Simulation summary

SnTiO4 [Cmmm], neutral O vacancy defect, at (0.3, 0, 0), Wyckoff 4g, in the O-rich regime by r²SCAN → E_f (unrelaxed) 4.88 eV, net moment change 0.0 Bohr magnetons
Ho3LaS6 [P21/m], neutral S vacancy defect, Wyckoff 2e, x = 0.48, y = 0.25, z = 0.11, sulfur-rich growth conditions by r²SCAN → E_f (unrelaxed) 4.37 eV, net magnetic moment change without the 4f contribution 0.0 Bohr magnetons
Rb2Cu(H2P2O7)2·2H2O [P-1], neutral Rb vacancy, Rb-rich by r²SCAN → E_f (unrelaxed) 5.00 eV, net moment change 1 Bohr magnetons
CuAu-ordered GaInSb2 [P-4m2], neutral Sb vacancy defect, Sb-rich conditions by r2SCAN+rVV10 → E_f (unrelaxed) 3.13 eV
anorpiment (As2S3) [P-1], neutral S vacancy, site 2i at 0.1 0.08 0.12, S-rich by r2SCAN+rVV10 → E_f (unrelaxed) 1.79 eV, net moment change 0.0 Bohr magnetons
B2 NiMn, neutral Mn vacancy defect, Mn-rich conditions by r²SCAN → E_f (unrelaxed) 2.12 eV, net moment change -4.4 Bohr magnetons
brucite MgO2H2, neutral H vacancy defect, H-rich conditions by r2SCAN+rVV10 → E_f (unrelaxed) 3.12 eV, net moment change 1 Bohr magnetons
Mn2YSiN [Cmcm], neutral Y vacancy defect, Y-rich conditions by r²SCAN → E_f (unrelaxed) 5.38 eV, net moment change 0.1 Bohr magnetons
Lu2BaO4 [Pnma], neutral Ba vacancy defect, Ba-rich conditions by r²SCAN → E_f (unrelaxed) 8.85 eV, net moment change 0.0 Bohr magnetons
Pt2Ni2La3Ge4 [Immm], neutral La vacancy defect, 4j site at (0.5, 0, 0.35), La-rich conditions by r²SCAN → E_f (unrelaxed) 4.65 eV, net moment change 0.0 Bohr magnetons
RhTaGe [Pnma], neutral Ge vacancy defect, Ge-rich conditions by r²SCAN → E_f (unrelaxed) 3.95 eV, net moment change 0.0 Bohr magnetons
Ni2Ta3Si [Fd-3m], neutral Si vacancy defect, Si-rich conditions by r²SCAN → E_f (unrelaxed) 4.23 eV, net moment change 0.0 Bohr magnetons